Calculated properties

| crystal | space group | functional | result |
|---|---|---|---|
| Ca2Ni4GaAs3 | P-4m2 | r2SCAN | average volume of calcium atoms by Bader partitioning 12.8 Å^3; average volume of nickel atoms by Bader partitioning 14.2 Å^3; average volume of gallium atoms by Bader partitioning 15.5 Å^3; average volume of arsenic atoms by Bader partitioning 20.5 Å^3 |
| ScRhAl | Imma | r2SCAN | average volume of scandium atoms by Bader partitioning 11.5 Å^3; average volume of rhodium atoms by Bader partitioning 26.9 Å^3; average volume of aluminum atoms by Bader partitioning 11.2 Å^3 |
| Zn2FeRh3O8 | R-3m | r2SCAN+U | average volume of zinc atoms by Bader partitioning 11.0 Å^3; average volume of iron atoms by Bader partitioning 7.4 Å^3; average volume of rhodium atoms by Bader partitioning 11.6 Å^3; average volume of oxygen atoms by Bader partitioning 11.1 Å^3 |
| KAlTe2 | I4/mcm | r2SCAN+rVV10 | average volume of potassium atoms by Bader partitioning 21.2 Å^3; average volume of aluminum atoms by Bader partitioning 8.4 Å^3; average volume of tellurium atoms by Bader partitioning 48.6 Å^3 |
| Mg8RuAg2 | C2/m | r2SCAN | average volume of magnesium atoms by Bader partitioning 7.8 Å^3; average volume of ruthenium atoms by Bader partitioning 62.0 Å^3; average volume of silver atoms by Bader partitioning 44.3 Å^3 |
| selenium monosulfide | C2 | r2SCAN+rVV10 | average volume of selenium atoms by Bader partitioning 28.6 Å^3; average volume of sulfur atoms by Bader partitioning 25.7 Å^3 |
| HfAl8 | I4/mmm | r2SCAN | average volume of hafnium atoms by Bader partitioning 17.4 Å^3; average volume of aluminum atoms by Bader partitioning 16.5 Å^3 |
| Sr3LuRhO6 | R-3c | r2SCAN | average volume of strontium atoms by Bader partitioning 16.1 Å^3; average volume of lutetium atoms by Bader partitioning 12.5 Å^3; average volume of rhodium atoms by Bader partitioning 11.5 Å^3; average volume of oxygen atoms by Bader partitioning 13.6 Å^3 |